First-principles data

the monoclinic NaPSe3 (010) surface (space group No. 12) (11.5 Å film) was studied in PBEsol, where its CBM depth below vacuum equals 3.3 eV. A neutral selenium antisite on the molybdenum site (Se_{Mo}) (next to 6 S) in monoclinic NbMo3S7Se (space group No. 6) (24-atom cell) was studied in HSEsol, where its near-Fermi-level density of states (DOS, window half-width ≈ 0.4 eV) equals 0.108 states/eV per atom. the cubic Co8N (111) surface (space group No. 225) (4.1 Å film) was studied in MACE-MPA-0 (machine-learned potential), where its surface energy equals 2.4 J/m2. monoclinic Zr3MoVRuSi3 (space group No. 6) was studied in r2SCAN, where its formation energy from the elements equals -0.8 eV/atom. the cubic MgTi4O8 (001) surface (space group No. 216) (12.6 Å film) was studied in HSE06 (remark: doubtful: it includes the strain energy of another functional's geometry), where its surface energy equals 0.6 J/m2. A neutral Ga vacancy in Hf4ZnGaN2 (space group P-6m2) (32-atom cell, from the pure elements) was studied in HSE06 (remark: doubtful: it includes the strain energy of another functional's geometry), where its E_form equals 3.3 eV. Within r2SCAN, Ba substituting for Sr (site 2 of 2) in Sr2ZnAl3 (space group Cm) (1 in 8) is found to have a near-Fermi-level density of states (DOS, window half-width ≈ 0.4 eV) of 0.426 states/eV per atom. Within rVV10, an ultrathin sheet of monoclinic CaCdI4 (space group No. 12) (1 layer) is found to have a CBM effective mass of 0.44 m0.